orthorhombic Ti2VSi2Ge in Cmmm was studied in r²SCAN, where its mean density of states in a window of roughly ±0.4 eV centred on EF equals 0.602 states/eV per atom.
Within GGA-PBEsol, substitutional aluminum on the manganese site (AlMn) in pyrolusite (manganese dioxide) (on 1 of 8 sublattice sites) is found to have a mean density of states in a window of roughly ±0.4 eV centred on EF of 0.290 states/eV per atom, a spin polarisation near the Fermi level of 9.22 %, a net μ_spin per cell of 2.572 Bohr magnetons and a maximum site-projected spin moment of 2.120 Bohr magnetons.
monoclinic WRuNi2Si5 in C2 was studied in r2SCAN-L, where its mean density of states in a window of roughly ±0.4 eV centred on EF equals 0.363 states/eV per atom.
Within optPBE-vdW, substitutional gold on the copper site (AuCu) in tetragonal Ti3Ru2Cu in P4/mmm (on 1 of 4 sublattice sites) is found to have a mean density of states in a window of roughly ±0.4 eV centred on EF of 0.696 states/eV per atom.